Compound	Theory	Remark	Result
interstitial O in amorphous In-Ga-Zn oxide (In:Ga:Zn = 3:1:1)	HSE06 (relaxed in HSE06)	a learned potential made the glass; not checked against measurements, and a related check on crystals missed	transition energy E(0/-2), standard deviation over sites 0.21 eV; transition energy E(0/-1), standard deviation over sites 0.31 eV; standard deviation over sites of the (0/-2) transition level above the valence band maximum 0.17 eV; standard deviation over sites of the (0/-1) transition level above the valence band maximum 0.31 eV
interstitial H in amorphous In-Si-Zn-O with an In:Si:Zn atomic ratio of 3:1:2	HSE06 hybrid DFT	a learned potential made the glass; not checked against measurements; the RPA puts such levels lower in energy	RMS deviation of the transition level E(+1/-1) from its site average (only the hydride considered at q = -1) 0.29 eV
chlorine substituting for oxygen in amorphous indium zinc oxide with In:Zn = 1:5	HSE06 hybrid DFT	a learned potential made the glass; not checked against measurements; some sites trap no further electrons; some of its traps are shallow in r2SCAN, and may ionise in a larger cell	transition energy E(+1/-1), standard deviation over sites 0.49 eV
V_O defect in amorphous In-Hf oxide, In/Hf = 5/1	HISS	a learned potential made the glass; not checked against measurements; leaves out sites that trap nothing; some of its traps are shallow in r2SCAN, and may ionise in a larger cell	transition energy E(+2/0), standard deviation over sites 0.39 eV; standard deviation of the (+2/0) charge transition level over sites, after any downhill hop in each charge state 0.38 eV; SD over sites of the +2/0 charge transition level, without a site change between charge states 0.44 eV